formula & space group & system & theory & result \\
\hline
La4SiSb & C2/c & antimony-121 Mössbauer spectra & r²SCAN & Sb isomer shift relative to InSb 1.28 mm/s; Sb Mössbauer quadrupole coupling constant e²qQ -2.74 mm/s; principal component of the electric field gradient at the antimony site 6.24 ×10²¹ V/m²; (V_xx − V_yy)/V_zz at the Sb site 0.40 \\
SrCaAuSn & F-43m & - & r²SCAN & real part ε_1 of the complex permittivity for 633 nm light -3.1; imaginary dielectric function ε_2(633 nm) 12 \\
Ru2Al3 & I4/mmm & - & r²SCAN & R at λ = 450 nm 39 %; R at λ = 550 nm 41 %; R at λ = 633 nm 41 %; R at λ = 650 nm 40 % \\
WC-type niobium mononitride & - & - & r²SCAN & ρλ figure of merit along the worst transport axis 117 ×10⁻¹⁶ Ω m² \\
Sr2Pt3In5 & Cmc21 & - & r²SCAN & bulk modulus K 77 GPa \\
TlSmMo2O8 & P4/nnc & - & r²SCAN & elastic stiffness constant C11 82.7 GPa; elastic stiffness constant C12 28.0 GPa; elastic stiffness constant C13 45.1 GPa; elastic stiffness constant C33 111 GPa; elastic stiffness constant C44 41.0 GPa; elastic stiffness constant C66 27.0 GPa \\
La3Ni2Rh2Ge4 & Immm & - & r²SCAN & volume-specific absorption cross-section σ_abs/V of a small sphere in H₂O (400–700 nm) 17 μm²/μm³; volume-specific absorption cross-section σ_abs/V of a small sphere in H₂O (700–1350 nm) 6.4 μm²/μm³ \\
W3Ge & Pm-3n & - & r²SCAN & unscreened free-carrier plasma energy ħω_p 5.95 eV; ħω of the lowest plasmon 22.98 eV; solar absorptance at zero transmittance 41 %; T_vis of a 10 nm film 14 %; absorptive part ε_2 of the interband dielectric function averaged from 800 to 2500 nm 31 \\
In3Sb5O12 & I-43m & - & r²SCAN & formation enthalpy -1.57 eV per atom \\
Ca3LaV4O12 & Pm & - & HSE06 & computed band gap 0.00 eV \\
Sc6BiAs2S3 & C2/m & - & r²SCAN & shear modulus 57.8 GPa; Young's modulus 142 GPa; Poisson's ratio 0.23; density 4.98 g/cc; hydrostatic bulk modulus 88.2 GPa; A_U 0.40 \\
Fe2IrZn & P4/mmm & - & r²SCAN & per-atom electron population of the occupied Fe(3d) states 6.7; barycentre of the filled part of the Fe 3d band referenced to the Fermi energy -2.94 eV; per-atom electron population of the occupied Ir(5d) states 8.3; barycentre of the filled part of the Ir 5d band referenced to the Fermi energy -3.02 eV; per-atom electron population of the occupied Zn(3d) states 9.9; barycentre of the filled part of the Zn 3d band referenced to the Fermi energy -7.48 eV \\